Within DFT-r2SCAN, K2TeBr4I2 (I4/mmm) is found to have a relative permittivity εr (electronic contribution, averaged over directions) of 4.186 and a direction-averaged n(0) of 2.046.
Within DFT-r2SCAN, Sn3GeO8 (P-4m2) is found to have a calculated Eg of 1.71 eV.
HgZn3Se3Te (Pmm2) was studied in DFT-HSE06, where its calculated min. direct gap equals 1.280 eV.
Co4NbV3 (I4/mmm) was studied in PET-OMat-S (machine-learned potential), where its G_Hill equals 64.56 GPa, its modulus of elasticity (Hill average) equals 175.6 GPa, its highest Gamma-point phonon wavenumber of the calculated cell equals 319.4 cm⁻¹, its alloy formation enthalpy from the P4/mmm parent compounds CoV and CoNb equals 33.31 meV atom⁻¹, its νH equals 0.360 and its longitudinal sound velocity vl (polycrystalline) equals 6.048 km s⁻¹.